Calculated properties

| compound | symmetry | functional | result |
|---|---|---|---|
| Cs1 S7 Sc1 V2 | C2 | r²SCAN+SOC | valence-band spin-splitting energy 0.00 meV; spin splitting of the conduction band 0.00 meV; spin-splitting coefficient α for conduction electrons 0.06 eV Å |
| PuCl<sub>4</sub> (plutonium tetrachloride) | P2/c | HSE | theoretical minimum direct energy gap 2.44 eV |
| SrCr2(SeO3)4 | P2/m | r²SCAN+U shifted to the HSE06 gap | n<sub>∞</sub> 1.89; high-frequency dielectric constant 3.59; refractive index at 589 nm 1.93; static electronic birefringence 0.078; Δn(589 nm) 0.083; ν<sub>d</sub> 36 |
| Cr1 Hg1 Np1 O6 | C2/c | r²SCAN+U | number of 5f electrons per neptunium atom in filled states 3.6; DOS-weighted average of E − E<sub>VBM</sub> over occupied Np 5f states -2.00 eV; number of 2p electrons per oxygen atom in filled states 4.7; DOS-weighted average of E − E<sub>VBM</sub> over occupied O 2p states -3.22 eV |
| Cl1 O3 Sb1 Te1 | Pnma | r²SCAN+rVV10 | shear modulus 13.8 GPa; Young's modulus 36.5 GPa; transverse contraction ratio 0.33; crystal density 5.08 g/cm3; bulk modulus −V(∂P/∂V) 34.3 GPa; A^U 4.1 |
| C<sub>19</sub>H<sub>15</sub>ClN<sub>2</sub>O | P-1 | r²SCAN+rVV10 | average C Bader charge 0.11 e; average H Bader charge 0.07 e; average O Bader charge -1.16 e; average N Bader charge -0.80 e; average Cl Bader charge -0.26 e |
| Cu15Au4Ge | P4/mmm | r²SCAN | ρλ along the worst axis 11.0 ×10⁻¹⁶ Ω m² |
| C18H22N4O4 | P-1 | r²SCAN+rVV10 | number of 2p electrons per carbon atom in filled states 2.8; DOS-weighted average of E − E<sub>VBM</sub> over occupied C 2p states -4.46 eV; number of 1s electrons per hydrogen atom in filled states 0.7; DOS-weighted average of E − E<sub>VBM</sub> over occupied H 1s states -4.88 eV; number of 2p electrons per oxygen atom in filled states 4.7; DOS-weighted average of E − E<sub>VBM</sub> over occupied O 2p states -3.10 eV |
| ScZr2N3 | Immm | r²SCAN | D(E<sub>F</sub>) 0.26 per eV per atom |
| ScVPd14 | P4/mmm | r²SCAN | volume per atom 15.0 Å³ per atom |
| Ac2 B4 Ir5 | Fmmm | r²SCAN | wavelength of the dip in reflectivity 740 nm; reflectivity at the dip 48 % |
| LaBeTiN3 | P21/m | r²SCAN | energy above the convex hull 34 meV atom⁻¹; cohesion energy 5.98 eV/atom; crystal density 5.61 g/cm3 |
| Eu1 Mg1 Si1 | Pnma | r²SCAN | bare plasma frequency ω<sub>pl</sub> 1.19 eV; v<sub>F</sub>,rms 1.78 ×10⁵ m/s; bulk resistivity × electron mean free path 67.1 ×10⁻¹⁶ Ω m²; lowest Drude plasma frequency 1.05 eV; largest intraband plasma frequency 1.41 eV; ρλ along the most favorable axis 47.7 ×10⁻¹⁶ Ω m² |
| Bi1 C2 Cs1 O6 | C2/c | r²SCAN shifted to the HSE06 gap+SOC | n<sub>∞</sub> 1.77; high-frequency dielectric constant 3.14; refractive index at 589 nm 1.81; static electronic birefringence 0.097; Δn(589 nm) 0.102; ν<sub>d</sub> 33 |
| Ir4 Mn1 V3 | Cmmm | r²SCAN | C11 386 GPa; C12 193 GPa; C13 223 GPa; C22 365 GPa; C23 189 GPa; C33 342 GPa |
| C22H18CuN10O14S4 | P-1 | r²SCAN+rVV10 | magnetic moment per atom 0.01 μB/atom |
| Sr2Pd4CuSi3 | P-4m2 | r²SCAN | width of the hyperbolic frequency range 0.00 eV; mean ε2 over 800–2500 nm (interband only, no Drude term) 33 |
| Ni2FeSi | P4/mmm | r²SCAN | interband part of Im ε(ω) at a photon energy of 0.5 eV 64; interband part of Im ε(ω) at a photon energy of 0.75 eV 57; interband part of Im ε(ω) at a photon energy of 1 eV 49; interband part of Im ε(ω) at a photon energy of 1.25 eV 46; interband part of Im ε(ω) at a photon energy of 1.5 eV 37; interband part of Im ε(ω) at a photon energy of 2 eV 36 |
| Sn4 Ti3 Y2 | Pnma | r²SCAN | D(E<sub>F</sub>) 0.54 per eV per atom |
| C22H4F10N4O2 | P-1 | r²SCAN+rVV10 | E<sub>form</sub> -0.44 eV/atom |
| As2 La1 Rh1 Ru1 | I-4m2 | r²SCAN | reflectance (λ = 450 nm) 44 %; reflectance (λ = 550 nm) 47 %; reflectance (λ = 633 nm) 51 %; reflectance (λ = 650 nm) 51 % |
| Au1 Bi6 Rh1 | C2/m | r²SCAN+rVV10 | number of 6p electrons per bismuth atom in filled states 3.1; bismuth 6p band centre (filled states only, Fermi level at zero) -2.92 eV |
| IrCuAl2 | Cmme | r²SCAN | average Ir Bader charge -3.47 e; average Cu Bader charge -0.64 e; average Al Bader charge 2.05 e |
| As1 K2 Mg2 Sb1 | P4mm | r²SCAN+rVV10 | average volume of potassium atoms by Bader partitioning 23.7 Å³; average volume of magnesium atoms by Bader partitioning 7.3 Å³; average volume of antimony atoms by Bader partitioning 58.5 Å³; average volume of arsenic atoms by Bader partitioning 52.4 Å³ |